First-principles data

* V₂OBr₂ in Fddd, No. 70: r2SCAN+U heat of formation -1.35 eV per atom